First-principles data

a learned potential, quasi-harmonic to first order, on a structure that the potential relaxed and DFT didn't gives Cd9Te7Se2 (P-4m2) a mean linear thermal expansivity at 300 K calculated with a machine-learned force field (MLFF) of 6.4 ppm/°C, an average coefficient of linear thermal expansion between 300 and 1000 K from a machine-learned interatomic potential of 6.7 ppm/°C, a Grüneisen parameter γ at 300 K (MLIP) of 0.60, a MLIP-predicted isochoric thermal pressure coefficient at 300 K of 0.74 MPa/K, a lattice thermal expansion coefficient (1/a)(da/dT) at 300 K with an ML potential of 6.3 ppm/°C and a linear thermal expansion coefficient along the b axis at 300 K from a machine-learned potential of 6.3 ppm/°C. a learned potential, quasi-harmonic to first order, on a structure that the potential relaxed and DFT didn't predicts that RbBa4O4 (I4/m) has a mean linear thermal expansivity at 300 K calculated with a machine-learned force field (MLFF) of 15.5 ppm/°C, a Grüneisen parameter γ at 300 K (MLIP) of 1.39, a MLIP-predicted isochoric thermal pressure coefficient at 300 K of 2.21 MPa/K, a lattice thermal expansion coefficient (1/a)(da/dT) at 300 K with an ML potential of 19.2 ppm/°C, a linear thermal expansion coefficient along the b axis at 300 K from a machine-learned potential of 19.2 ppm/°C and a MLIP-predicted c-axis CTE at 300 K of 8.3 ppm/°C. a learned potential, quasi-harmonic to first order, on a structure that the potential relaxed and DFT didn't predicts that N5 Sr1 Zr4 (C2/m, monoclinic) has a mean linear thermal expansivity at 300 K calculated with a machine-learned force field (MLFF) of 7.3 ppm/°C, an average coefficient of linear thermal expansion between 300 and 1000 K from a machine-learned interatomic potential of 8.4 ppm/°C, a Grüneisen parameter γ at 300 K (MLIP) of 1.78 and a MLIP-predicted isochoric thermal pressure coefficient at 300 K of 4.61 MPa/K.